{"compound": "BOI", "space_group": "Pmn21", "method": "PBE", "ΔH_f [eV atom⁻¹]": -1.3}
{"compound": "Fe₂BaO₄", "space_group": "P6₃22", "method": "r2SCAN+U", "ΔH_f [eV atom⁻¹]": -2.1}
{"compound": "AuLi₄Cs", "space_group": "I4/mcm", "method": "r²SCAN", "ΔH_f [eV atom⁻¹]": -0.2}
{"compound": "PdLa₂As₂", "space_group": "P6₃/mmc", "method": "r²SCAN", "ΔH_f [eV atom⁻¹]": -1.6}
{"compound": "Sc₃LuO₆", "space_group": "R3", "method": "HSE06", "ΔH_f [eV atom⁻¹]": -3.7}
{"compound": "antifluorite Mg₂Si", "method": "HSEsol", "ΔH_f [eV atom⁻¹]": -0.2, "measured": "formation enthalpy = -63.59 kJ/mol (cubic)"}
{"compound": "NaCoPO4", "space_group": "Aem2", "method": "PBE", "ΔH_f [eV atom⁻¹]": -1.8}
{"compound": "CoCl₂", "space_group": "P2₁/c", "method": "r2SCAN+rVV10", "ΔH_f [eV atom⁻¹]": -0.9, "measured": "CoCl2 (CdCl2 type, R-3m): formation enthalpy = -313 kJ/mol"}